Simulation summary

[r²SCAN] Sr3Ca3Pb2O8 (space group R3m, No. 160): volume = 16.1 Å³/atom
[r²SCAN] Cu9Zn2Si2 (space group I-43m, No. 217): volume = 12.0 Å³/atom
[r²SCAN] YMgAlB6 (space group Pmma): volume = 9.9 Å³/atom
[r²SCAN] MgCoIrS4 (space group Imma, No. 74): volume = 17.6 Å³/atom